Calculated properties

Calculations on an In atom (bonded to 5 O; 2.64 Å from the defect) at an O vacancy holding one H (charge -1; as H on metal; the missing O was bonded to 3 In and 1 Ga; nearest metals Ga at 1.9 Å, In at 2.4 Å, In at 2.6 Å, In at 2.7 Å and In at 3.1 Å) in amorphous In-Ga mixed oxide with a molar In-to-Ga ratio of 1:1 with r2SCAN (remark: such values missed their lab check, which had only other elements; a learned potential made the glass; it may ionize in a larger cell; metals trap two of the electrons, and in HSE06 such forms are almost never as stable as charge +1; includes a lasting rearrangement of the glass) yield a C_Q(¹¹⁵In) of 125 MHz and a quadrupole asymmetry parameter η of 0.63. With LAK on r2SCAN geometries, we obtain for an In atom (bonded to 6 O at 2.12 to 2.23 Å) in amorphous 10:1:1 indium-gallium-zinc oxide (quenched structure 5, no defects) (remark: such values missed their lab check, which had only other elements; a learned potential made the glass) a C_Q(¹¹⁵In) of 109 MHz. With LAK on r2SCAN geometries, we obtain for an In atom (bonded to 5 O; 3.69 Å from the defect) at an O vacancy holding one H (charge +1; as H on metal; the missing O was bonded to 3 In and 1 Zn; nearest metals In at 2.3 Å, In at 2.4 Å, In at 2.4 Å, Zn at 2.7 Å and In at 2.9 Å) in amorphous In-Zn mixed oxide with a molar In-to-Zn ratio of 2:1 (remark: such values missed their lab check, which had only other elements; a learned potential made the glass; the structure isn't a minimum in HSE06; includes a lasting rearrangement of the glass; the sign means little, as η is near 1) a C_Q(¹¹⁵In) of 164 MHz. Calculations on an In atom (bonded to 5 O; 3.39 Å from the defect) at interstitial H (charge -1; as H on metal; nearest metals In at 1.9 Å, In at 2.0 Å, Ga at 3.0 Å, Ga at 3.2 Å and In at 3.4 Å) in amorphous In-Ga-Zn oxide (In:Ga:Zn = 2:3:1) with HSE06 on r2SCAN geometries (remark: such values missed their lab check, which had only other elements; a learned potential made the glass; the structure isn't a minimum in HSE06; usually not the lowest form at this charge) yield a C_Q(¹¹⁵In) of 222 MHz. Calculations on an In atom (bonded to 6 O; 3.13 Å from the defect) at interstitial H (charge -1; as H on metal; nearest metals In at 1.8 Å, In at 2.3 Å, In at 2.5 Å, In at 3.1 Å and In at 3.1 Å) in amorphous In-Zn mixed oxide with a molar In-to-Zn ratio of 5:1 with r2SCAN (remark: such values missed their lab check, which had only other elements; a learned potential made the glass; usually not the lowest form at this charge; includes a lasting rearrangement of the glass) yield a C_Q(¹¹⁵In) of -213 MHz and a quadrupole asymmetry parameter η of 0.31. With r2SCAN, we obtain for an In atom (bonded to 6 O; 2.49 Å from the defect) at interstitial H (charge +1; as a hydroxyl; nearest metals Ga at 2.4 Å, In at 2.5 Å, Zn at 2.6 Å, Zn at 2.7 Å and In at 3.2 Å) in amorphous 2:1:3 indium-gallium-zinc oxide (remark: such values missed their lab check, which had only other elements; a learned potential made the glass; includes a lasting rearrangement of the glass) a C_Q(¹¹⁵In) of 174 MHz and a quadrupole asymmetry parameter η of 0.84. Calculations on an In atom (bonded to 5 O and 1 H; to 6 O without the defect; 2.33 Å from the defect) at an O vacancy holding one H (charge +1; as H on metal; the missing O was bonded to 2 In and 2 Ga; nearest metals Ga at 1.9 Å, In at 2.3 Å, Ga at 2.4 Å, In at 2.5 Å and Ga at 3.4 Å) in amorphous In-Ga mixed oxide with a molar In-to-Ga ratio of 3:1 with HSE06 on r2SCAN geometries (remark: such values missed their lab check, which had only other elements; a learned potential made the glass; the structure isn't a minimum in HSE06; includes a lasting rearrangement of the glass) yield a C_Q(¹¹⁵In) of -316 MHz. With LAK on r2SCAN geometries, we obtain for an In atom (bonded to 6 O; 3.62 Å from the defect) at interstitial H (charge -1; as H on metal; nearest metals In at 1.8 Å, In at 3.1 Å, In at 3.4 Å, In at 3.5 Å and In at 3.5 Å) in amorphous 4:1:1 indium-gallium-zinc oxide (remark: such values missed their lab check, which had only other elements; a learned potential made the glass; usually not the lowest form at this charge) a C_Q(¹¹⁵In) of -188 MHz. Calculations on an In atom (bonded to 6 O; 2.78 Å from the defect) at interstitial H (charge +1; as a hydroxyl; nearest metals In at 2.6 Å, In at 2.8 Å, In at 2.8 Å, Ga at 3.3 Å and In at 3.6 Å) in amorphous In-Ga oxide (In:Ga = 2:1) with HSE06 on r2SCAN geometries (remark: such values missed their lab check, which had only other elements; a learned potential made the glass; the sign means little, as η is near 1) yield a C_Q(¹¹⁵In) of -252 MHz. With HSE06 on r2SCAN geometries, we obtain for an In atom (bonded to 5 O; 3.42 Å from the defect) at interstitial H (charge +1; as a hydroxyl; nearest metals Ga at 2.4 Å, Zn at 2.7 Å, In at 2.7 Å, Ga at 2.8 Å and In at 3.2 Å) in amorphous 3:2:1 indium-gallium-zinc oxide (remark: such values missed their lab check, which had only other elements; a learned potential made the glass) a C_Q(¹¹⁵In) of -315 MHz. Calculations on an In atom (bonded to 6 O; 3.95 Å from the defect) at an O vacancy holding one H (charge -1; as H on metal; the missing O was bonded to 1 In, 1 Ga and 1 Zn; nearest metals Ga at 1.6 Å, In at 1.9 Å, Zn at 1.9 Å, Ga at 3.2 Å and In at 3.5 Å) in melt-quenched amorphous InGaZnO$_4$ (quench rate 3 K/ps) with HSE06 on r2SCAN geometries (remark: such values missed their lab check, which had only other elements; a learned potential made the glass; metals trap two of the electrons, and in HSE06 such forms are almost never as stable as charge +1; includes a lasting rearrangement of the glass; the sign means little, as η is near 1) yield a C_Q(¹¹⁵In) of 116 MHz. Calculations on an In atom (bonded to 6 O; 2.76 Å from the defect) at an O vacancy holding two H (charge +2; as one H on metal and a hydroxyl; the missing O was bonded to 1 Ga and 2 Zn; nearest metals Ga at 1.9 Å, Zn at 2.0 Å, Zn at 2.5 Å, Ga at 3.3 Å and Zn at 3.4 Å) in amorphous 1:1:2 indium-gallium-zinc oxide with r2SCAN (remark: such values missed their lab check, which had only other elements; a learned potential made the glass) yield a C_Q(¹¹⁵In) of -91 MHz and a quadrupole asymmetry parameter η of 0.46.